Calculated properties

r²SCAN shifted to the HSE06 gap run on SnBa3O4 (No. 31) finished: energy at which direct absorption first reaches 1 per micrometre = 3.57 eV, theoretical offset of the absorption onset above the band gap = 0.68 eV, energy at which direct absorption first reaches 10 per micrometre = 3.69 eV, 589 nm absorption coefficient due to k-conserving transitions = 0.00 per μm, η_max of an ideal 0.5 μm thick solar cell (direct transitions only) = 0.8 %
r2SCAN meta-GGA run on Li6Sb2S7 (No. 12) finished: formation energy per atom = -0.98 eV/atom
r2SCAN meta-GGA run on InCuDy (No. 189) finished: modulus of elasticity in shear = 44.4 GPa, modulus of elasticity in tension = 113 GPa, Poisson's ratio = 0.28, crystal density = 9.12 g/cm3, inverse volume compressibility = 84.9 GPa, universal anisotropy index A^U = 1.8
r2SCAN meta-GGA run on Pd13Ge2 (P-1) finished: modulus of elasticity in shear = 32.8 GPa, modulus of elasticity in tension = 92.2 GPa, Poisson's ratio = 0.41, crystal density = 11.3 g/cm3, inverse volume compressibility = 166 GPa, universal anisotropy index A^U = 6.5
r2SCAN meta-GGA run on Zn3Cu2Ba (No. 63) finished: small-sphere absorption in water over the 400–700 nm range = 24 μm²/μm³, small-sphere absorption in water over the 700–1350 nm range = 4.3 μm²/μm³
r2SCAN meta-GGA run on SrCuO4 (No. 2) finished: DOS effective mass md* of the conduction band = 4.0 m₀, effective DOS Nc (T = 300 K) = 2e+20 cm⁻³, gap to the next-higher conduction band in the same spin channel = 0.31 eV, hole mass = 4.7 m₀, mdh* = 7.4 m₀, effective valence band density of states (300 K) = 5e+20 cm⁻³
r2SCAN meta-GGA run on CsBF4 (No. 62) finished: ratio of bulk to shear moduli (K/G) = 2.53, longitudinal wave speed cL = 2.70 km/s, transverse speed of sound = 1.37 km/s, mean acoustic wave velocity = 1.54 km/s, Debye temperature θD = 176 K, minimum lattice thermal conductivity κ_min = 0.45 W/mK
r2SCAN meta-GGA run on RuMoV6 (No. 38) finished: theoretical band gap Eg = 0.00 eV